Simulation summary

crystal, space group, method, result
Al5Y4La, "P4/mmm, no. 123", r2SCAN, mean net atomic charge of La from Bader analysis 1.05 e; mean net atomic charge of Y from Bader analysis 1.35 e; mean net atomic charge of Al from Bader analysis -1.29 e
TiLu2O5, "Pnma, no. 62", r2SCAN, mean net atomic charge of Lu from Bader analysis 2.22 e; mean net atomic charge of Ti from Bader analysis 2.35 e; mean net atomic charge of O from Bader analysis -1.36 e
InZn2Au5, "Cmmm, no. 65", r2SCAN, mean net atomic charge of Au from Bader analysis -0.43 e; mean net atomic charge of Zn from Bader analysis 0.66 e; mean net atomic charge of In from Bader analysis 0.83 e
Pt2RhCr, "I-4m2, no. 119", r2SCAN, mean net atomic charge of Cr from Bader analysis 1.12 e; mean net atomic charge of Rh from Bader analysis -0.09 e; mean net atomic charge of Pt from Bader analysis -0.51 e
Hg3OCl4, "P2_13, no. 198", r2SCAN, mean net atomic charge of Hg from Bader analysis 0.98 e; mean net atomic charge of O from Bader analysis -0.94 e; mean net atomic charge of Cl from Bader analysis -0.50 e
Nb3SeIBr3Cl3, "P3m1, no. 156", r²SCAN+rVV10, mean net atomic charge of Nb from Bader analysis 1.53 e; mean net atomic charge of Se from Bader analysis -0.68 e; mean net atomic charge of I from Bader analysis -0.45 e; mean net atomic charge of Br from Bader analysis -0.57 e; mean net atomic charge of Cl from Bader analysis -0.59 e
Y2PTe, R3m, r²SCAN+rVV10, mean net atomic charge of Y from Bader analysis 1.73 e; mean net atomic charge of P from Bader analysis -2.08 e; mean net atomic charge of Te from Bader analysis -1.38 e
V2GdO4, "C2, no. 5", r²SCAN+U, mean net atomic charge of Gd from Bader analysis 2.13 e; mean net atomic charge of V from Bader analysis 1.70 e; mean net atomic charge of O from Bader analysis -1.38 e